Q: What does r2SCAN meta-GGA give for the neutral In vacancy (VIn) (8-fold site) in Ni3In2S2 in R-3m (supercell size: 28 atoms, reference: pure elements) (remark: doubtful: it includes the strain energy of another functional's geometry)?
A: The formation enthalpy is 1.5 eV.

Q: What does r2SCAN+D3(BJ) give for a neutral S-on-W antisite (next to 3 S and 3 Se) in W2Mo2SSe7 in P3m1 (36-atom cell, from the pure elements)?
A: The formation enthalpy is 5.0 eV.

Q: What does PET-OMat-S+D3(BJ) (machine-learned potential) give for a neutral I vacancy (next to 1 Au and 2 Li) in LiAgAu2I8 in P-1 (24-atom cell, from the pure elements)?
A: The formation enthalpy is 1.4 eV.

Q: What does r2SCAN+D3(BJ)-ATM give for a neutral As-on-Sb antisite defect (AsSb) (site 1 of 2) in ordered GaAs0.5Sb0.5 in R3m (supercell size: 32 atoms, reference: pure elements) (remark: doubtful: it includes the strain energy of another functional's geometry)?
A: The formation enthalpy is -0.5 eV.

Task: estimate the DFT (PBEsol) result for a neutral Ni-on-Co antisite defect (NiCo) in CoNiO3 in R-3 (supercell size: 40 atoms, reference: pure elements).
Answer: formation enthalpy 0.8 eV

Task: estimate the MACE-MPA-0 (machine-learned potential) result for the neutral Cu vacancy (VCu) (site 6 of 6) in Cu6SeS5 in P3m1 (supercell size: 36 atoms, reference: pure elements).
Answer: formation enthalpy 0.9 eV

Q: What does DFT-LDA give for a neutral O interstitial in ZnTe in F-43m (32-atom cell, from the pure elements) (remark: doubtful: it includes the strain energy of another functional's geometry)?
A: The formation enthalpy is -1.0 eV.

Task: estimate the r2SCAN+rVV10 result for a neutral N vacancy (next to 3 Ga and 1 In) in InGaAlN3 in P3m1 (24-atom cell, from the pure elements) (remark: doubtful: it includes the strain energy of another functional's geometry).
Answer: formation enthalpy 3.3 eV

Task: estimate the DFT (PBEsol) result for a neutral Li interstitial defect (Li(i)) in ilmenite-type zinc metatitanate in R-3 (supercell size: 40 atoms, reference: pure elements).
Answer: formation enthalpy -0.3 eV

Q: What does DFT (PBE) give for the neutral Ge vacancy (VGe) (next to 1 Ge and 3 Si) in ordered Si0.5Ge0.5 in Pmm2 (32-atom simulation cell, Ge-rich chemical potentials)?
A: The formation enthalpy is 3.3 eV.

Q: What does DFT (PBEsol) give for a neutral Mo-on-Ti antisite defect (MoTi) in TiMoNi4 in F-43m (supercell size: 24 atoms, reference: pure elements)?
A: The formation enthalpy is 0.6 eV.

Q: What does DFT (PBE) give for a neutral Si vacancy (site 2 of 2) in TiSi3C4 in Pmm2 (32-atom cell, from the pure elements) (remark: doubtful: it includes the strain energy of another functional's geometry)?
A: The formation enthalpy is 7.1 eV.